siliceous ferrierite (silicon(IV) oxide) [Immm] by r2SCAN → effective mass of electrons 0.65 m_e; vs observed: SiO2 (amorphous): electron mass = 0.5 m_e (film, tunnelling effective mass, thermally grown thin oxide, Fowler-Nordheim tunnelling)
Cu7Ag [Pmmm] by r2SCAN → first-neighbor distance r(Cu–Cu) 2.48 Å, NN Cu–Ag separation 2.61 Å
CoF2·2H2O [P-1] by r2SCAN+U+rVV10 → electron density-of-states effective mass 47 m_e, N_C (300 K) 8.1e+21 per cm³, spacing of the two lowest conduction bands in the spin channel of the CBM 0.61 eV, hole density-of-states effective mass 31 m_e, valence-band effective DOS at 300 K 4.4e+21 per cm³, energy separation to the next valence band of the same spin 0.11 eV
La5ScAg6 [Immm] by r2SCAN → imaginary part of the interband dielectric function at 0.5 eV 76, imaginary part of the interband dielectric function at 0.75 eV 42, imaginary part of the interband dielectric function at 1 eV 26, imaginary part of the interband dielectric function at 1.25 eV 19, imaginary part of the interband dielectric function at 1.5 eV 16, imaginary part of the interband dielectric function at 2 eV 11
ScTi2Ni4Ge4 [Immm] by r2SCAN → volume-normalized absorption cross section of a small nanosphere in water (400–700 nm) 13 μm²/μm³, volume-normalized absorption cross section of a small nanosphere in water (700–1350 nm) 3.8 μm²/μm³
K3Co2Cl2F5 [Imm2] by HSE06 → theoretical energy band gap 5.02 eV
ZrNbSi2 [Pmc21] by r2SCAN → resistivity × MFP, worst axis 20.0 ×10⁻¹⁶ Ω m²
YPd2 [Cmcm] by r2SCAN → E_f -0.85 eV atom⁻¹
Sr2PdGaN [P21/m] by r2SCAN → single-crystal elastic constant C46 4.9 GPa
C15H11Cl2N3O2S [P-1] by r2SCAN+rVV10 → mean Bader atomic volume of carbon 9.8 Å³, mean Bader atomic volume of hydrogen 5.4 Å³, mean Bader atomic volume of oxygen 18.2 Å³, mean Bader atomic volume of nitrogen 12.4 Å³, mean Bader atomic volume of sulfur 31.6 Å³, mean Bader atomic volume of chlorine 30.7 Å³
Na4YPu3S8 [R-3m] by r2SCAN → VBM offset between the two spin channels 1.79 eV, spin splitting between the conduction band edges 0.83 eV
C6H14CuN2O5 [C2/c] by HSE06 → highest Cu on-site moment magnitude within atom-centered spheres 0.73 Bohr magnetons
Cm3Si2S8Br [C2/c] by r2SCAN → net magnetisation 7 μB per formula unit, net magnetization 0.25 T
TiVNi [P4/nmm] by r2SCAN (remark: With all its spins parallel, the crystal lies 4.8 meV per spin above this order in r2SCAN, which is far less than in the model. So its spins don't follow the model, and none of these values can be relied on) → Weiss constant θ -267 K
C20H10F2N2O2 [P2_1/c] by r2SCAN+rVV10 → mean Bader atomic volume of carbon 9.2 Å³, mean Bader atomic volume of hydrogen 5.5 Å³, mean Bader atomic volume of oxygen 17.2 Å³, mean Bader atomic volume of nitrogen 13.6 Å³, mean Bader atomic volume of fluorine 16.1 Å³
RhIr [P4/mmm] by r2SCAN → Rh 4d contribution to N(E_F) in states per eV per Rh atom 1.02, Ir 5d contribution to N(E_F) in states per eV per Ir atom 1.01
CsLu(BH4)4 [I41/a] by HSE06 → theoretical smallest direct gap 7.67 eV, bandgap calculated with spin–orbit coupling (SOC) 7.57 eV
ZrRuSn [P-62m] by r2SCAN → shear modulus G 58.3 GPa, modulus of elasticity 156 GPa, transverse contraction ratio 0.34, ρ 9.19 g/cm³, bulk modulus −V(∂P/∂V) 161 GPa, universal elastic anisotropy (A_U) 1.1
Y2Cu2SnGe [P3m1] by r2SCAN → EFG V_zz (Sn) 8.38 ×10²¹ V/m², EFG asymmetry parameter η at the Sn site 0.00, EFG V_zz (Ge) 3.81 ×10²¹ V/m², EFG asymmetry parameter η at the Ge site 0.00, magnitude of the Ge quadrupole coupling constant 18.1 MHz, highest zero-field quadrupole resonance frequency of the Ge nuclei 3.01 MHz
ScRh3Zn2 [P-3m1] by r2SCAN → resistivity × MFP, worst axis 11.1 ×10⁻¹⁶ Ω m²
BaNp2N4 [Fd-3m] by r2SCAN → net magnetic moment μ 0.57 μB/atom
Cu3Au6Zn2 [P-1] by r2SCAN → mean net atomic charge of Cu from Bader analysis 0.28 e, mean net atomic charge of Au from Bader analysis -0.34 e, mean net atomic charge of Zn from Bader analysis 0.61 e
TlRu(SO4)2 [C2/m] by r2SCAN → m_h* (∥ a) 4.9 m_e, m_h* along b 7.0 m_e
CoSeO4·5H2O [P-1] by r2SCAN+U+rVV10 → single-crystal elastic constant C44 14.9 GPa, single-crystal elastic constant C55 19.8 GPa, single-crystal elastic constant C66 20.6 GPa, single-crystal elastic constant C14 -0.4 GPa, single-crystal elastic constant C15 -1.4 GPa, single-crystal elastic constant C16 1.2 GPa
Cs3Sn2Br7 [I4/mmm] by r2SCAN+rVV10 → effective mass of holes in the a–b plane 0.10 m_e
Ni2Pt3Ag [P4/mmm] by r2SCAN → real part of the dielectric constant at a wavelength of 633 nm -13, imaginary part of the dielectric function at 633 nm 22
Na2PdIrF8 [P-1] by r2SCAN → mean net atomic charge of Na from Bader analysis 0.92 e, mean net atomic charge of Pd from Bader analysis 1.16 e, mean net atomic charge of Ir from Bader analysis 2.18 e, mean net atomic charge of F from Bader analysis -0.65 e
TlFeCl5 [P-1] by HSE06 → theoretical energy band gap 2.77 eV
Cs3Ac2NpTe6 [C2/m] by r2SCAN+rVV10 → EFG V_zz (Ac) 6.25 ×10²¹ V/m², EFG asymmetry parameter η at the Ac site 0.12
Ca2PtH4 [Pmmn] by r2SCAN → EFG V_zz (Ca) -0.70 ×10²¹ V/m², EFG asymmetry parameter η at the Ca site 0.62, magnitude of the Ca quadrupole coupling constant 0.690 MHz, highest zero-field quadrupole resonance frequency of the Ca nuclei 0.142 MHz
C8H7ClO [P2_12_12_1] by r2SCAN+rVV10 shifted to the HSE06 gap → RI (long-wavelength limit) 1.77, electronic dielectric constant 3.13, n(589 nm) 1.82, optical anisotropy Δn in the long-wavelength limit 0.332, birefringence at a wavelength of 589 nm 0.380, V_d 22
BaInSn [P3m1] by r2SCAN → Ba 5d contribution to N(E_F) in states per eV per Ba atom 0.55, In 5s contribution to N(E_F) in states per eV per In atom 0.044, In 5p contribution to N(E_F) in states per eV per In atom 0.30, Sn 5s contribution to N(E_F) in states per eV per Sn atom 0.014, Sn 5p contribution to N(E_F) in states per eV per Sn atom 0.29